Calculated properties

DFT (PBE) run on zinc-blende aluminum arsenide [F4̄3m], (1 1 0)-oriented surface, 12.2 Å thick film finished: specific surface energy = 0.71 J m-2
DFT (PBE) run on NbRu2Al [P4/mmm], (110) surface, 8.8 Å film finished: specific surface energy = 2.21 J m-2